Compound  Symmetry  Functional  Result
C15 LaPt2  -  r²SCAN  ρph(300 K) along the best-conducting direction (r2SCAN) 27.93 uOhm cm; r2SCAN electrical resistivity anisotropy ratio (max/min) 1; electrical resistivity due to phonon scattering at 77 K, calculated with Ziman's formula and the r2SCAN functional 5.96 uOhm cm; temperature coefficient of resistivity (TCR) due to electron-phonon scattering at 300 K, calculated with r2SCAN 0.34 % per K; Drude relaxation time at 300 K (r2SCAN) 18.1 fs; ħω_p (r²SCAN) 3.11 eV
ThHf2B6  P6/mmm  r²SCAN  ρph(300 K) along the best-conducting direction (r2SCAN) 8.27 uOhm cm; r2SCAN electrical resistivity anisotropy ratio (max/min) 1.06; electrical resistivity due to phonon scattering at 77 K, calculated with Ziman's formula and the r2SCAN functional 0.79 uOhm cm; temperature coefficient of resistivity (TCR) due to electron-phonon scattering at 300 K, calculated with r2SCAN 0.48 % per K; electron mean free time in the Drude model at 300 K 44.7 fs; ħω_p (r²SCAN) 3.57 eV